DFT results

DFT-r2SCAN gives Sr3B6O11F2 [P2_1, No. 4] a refractive indices for light polarised (at θ = 34° from z and φ = 180° from x) of 1.597, a refractive indices for light polarised (at θ = 56° from z and φ = 0° from x) of 1.639 and a refractive indices for light polarised (along b) of 1.639.
DFT-r2SCAN predicts that CaFe2O4-type SrY2O4 has a strongest infrared line of 266 cm-1, a strongest infrared line's intensity of 1850 km/mol, a total infrared intensity of 5708 km/mol and a highest polar longitudinal frequency of 628 cm-1.
r2SCAN+rVV10 predicts that Eu4As2O [I4/mmm, No. 139] has a vibrational free energy (50 K) of 22 meV/atom, a vibrational free energy (100 K) of 15 meV/atom, a vibrational free energy (200 K) of -14 meV/atom, a vibrational free energy (298 K) of -53 meV/atom, a vibrational free energy (600 K) of -218 meV/atom and a vibrational free energy (1000 K) of -497 meV/atom.
r2SCAN and r2SCAN+rVV10 predicts that P [Pm, No. 6] has a highest polar longitudinal frequency of 469 cm-1.
PBEsol on HSE06 bands gives n-type carriers in ordered In0.75Al0.25As [P-43m, No. 215] a density of states mass of all valleys at 300 K of 0.063 m_e, an effective density of states at 300 K of 0.040 ×10¹⁹ per cm³, a modelled Seebeck coefficient at 1e18 per cm3 at 300 K of -130 μV/K, a modelled highest power factor at 300 K of 23 μW/(cm K²), an electronic permittivity of 10.8 and a static permittivity of 13.5.
DFT-r2SCAN gives PN2H [P2_12_12_1, No. 19] a rms displacement along one axis at 298 K (P) of 0.061 Å, a rms displacement along one axis at 298 K (N) of 0.078 Å and a rms displacement along one axis at 298 K (H) of 0.162 Å.
PBEsol on HSE06 bands + spin-orbit coupling gives electrons in Ga2Te5 [I4/m] (remark: The mobility isn't shown to be converged with the carriers' mesh of wavevectors) a conductivity mass at 300 K (a) of 0.26 m_e and a conductivity mass at 300 K (c) of 0.18 m_e.
r2SCAN + spin-orbit coupling gives GeP2S6 [R3, No. 146] (remark: The undoped crystal's own electrons and holes change the coefficient by 10 μV/K or more up to 10¹⁸ per cm³ at 900 K, and the second set's often at heavier doping and lower temperature too. Those values hang on the gap, and on giving electrons and holes the same relaxation time. r2SCAN usually makes a gap too narrow. HSE06 gives these bands a gap of 1.79 eV) a undoped carriers of each sign (600 K) of 3.2e+15 per cm³ and a undoped carriers of each sign (900 K) of 3.6e+17 per cm³.
DFT-r2SCAN predicts that GeSi7 [P-43m] has a band gap's slope at 300 K (by vibrations at a fixed lattice) of -0.22 meV/K, a band gap's zero point shift (by vibrations at a fixed lattice) of -57 meV and a band gap's shift at 300 K (by vibrations at a fixed lattice) of -95 meV.
r2SCAN+U gives Ni3Sb4O6F6 [I-43m, No. 217] (remark: has imaginary modes; without LO-TO splitting) a top optical phonon of 721 cm-1.
DFT-r2SCAN predicts that Sr4LaO(BO3)3 [Cm, No. 8] has a rms displacement at 298 K (B, a) of 0.088 Å, a rms displacement at 298 K (B, b) of 0.089 Å, a rms displacement at 298 K (B, c) of 0.089 Å, a rms displacement at 298 K (O, a) of 0.113 Å, a rms displacement at 298 K (O, b) of 0.123 Å and a rms displacement at 298 K (O, c) of 0.115 Å.
DFT-r2SCAN predicts that the zirconium oxide ZrO2 [Pnma, No. 62] (at 600 K) has a lattice thermal conductivity of 6.0 W/(m K), an isotopically pure lattice thermal conductivity of 6.0 W/(m K), a lattice thermal conductivity in 100 nm grains of 4.6 W/(m K), a lattice thermal diffusivity of 1.9 mm²/s, an isochoric heat capacity of 3.23 MJ/(m³ K) and a heat capacity weighted anharmonic linewidth percent of frequency of 4.0.